Simulation summary

We ran r2SCAN on HSE06 geometries on the point defect Ga_Si in β-Si3N4 (charge 0, spin 1/2, about Cs symmetry, nucleus: N with 3 Si at 1.74 to 1.76 Å, 2.82 Å from the atom with the most spin, mean of 2 alike) and found that its C_Q(¹⁴N) is -1.29 MHz and its spin-up minus spin-down electron count in the atom's Voronoi cell is 0.109 electrons.

When the point defect In_Al in Al7BN8 (#8) (an ordered alloy, on the 4b site with 4 N neighbours at a mean 1.90 Å) is calculated with G₀W₀@r2SCAN + r2SCAN relaxation energies (remark: a charge may not be stable; the carriers may be the host's own; the host's gap may be too narrow; not converged with the cell's size; not checked against measurements), the (−1/−2) thermodynamic transition level above the valence band edge is 5.15 eV.

When EtCOOH adsorbed on bare Mo(110) (coverage 0.89 per nm², intact) is calculated with rev-vdW-DF2 (remark: the same calculation in r2SCAN+rVV10 missed its lab check), the E_ad (negative values indicate attraction to the surface) is -1.77 eV.

When the F-43m InAs host with boron incorporated at 3.12% of the indium lattice positions (5.6×10²⁰ cm⁻³) (periodic array of neutral dopants, at the undoped r2SCAN+rVV10 lattice, no spin-orbit coupling) is calculated with HSE06 on r2SCAN geometries (remark: not checked against measurements), the ΔE_VBM (doped minus undoped, host cores aligned) is -0.002 eV, the retained spectral weight at the valence band maximum (VBM) is 96 %, the boron character of the valence band edge is 0.3 %, the host-core-aligned shift of the conduction band minimum (CBM) with doping is -0.118 eV, the unfolded weight at the conduction band edge E_c is 95 % and the atom-projected weight of B at the conduction band edge E_C is 2.2 %.

When a Ge dangling bond with mixed back-bonding (two Si, one Ge) near SiO2-covered relaxed Si0.25Ge0.75(001) (0.9 Å into the Si0.25Ge0.75 from interface 1) is calculated with HSE06 hybrid DFT (remark: one site in one model; shallow levels aren't counted), the charge state with minimum formation energy at the Si0.25Ge0.75 VBM is 0.00 e and the stable defect charge state at E_F = E_C of Si0.25Ge0.75 is -1 e.

When dissociative electron attachment to gas-phase MoH2Cl yielding Cl⁻ and MoH2 is calculated with CCSD(T)//ωB97X-D3(BJ) (remark: not checked against measurements), the minimum energy thermochemically required for the reaction at 0 K is 0.39 eV.

When a vacancy of Mo beside an adatom of H in free-standing monolayer 2H-MoTe2 is calculated with rev-vdW-DF2, the stable charge state at midgap Fermi level is 0.00 e.

We ran r2SCAN+rVV10 on gallium- and tantalum-doped TiO2 anatase (3 Ga and 3 Ta in place of titanium in 8 formula units) (one quasi-random cell, stress-free, space group P1) (remark: not checked against measurements) and found that its average distance from Ta to its bonded neighbors is 1.964 angstrom, its minimum first-shell bond length R_min of Ta is 1.820 angstrom, its effective coordination number of Ta is 5.7, its maximum displacement of tantalum atoms from their ideal sites is 0.14 angstrom, its average distance from Ti to its bonded neighbors is 1.935 angstrom and its minimum first-shell bond length R_min of Ti is 1.764 angstrom.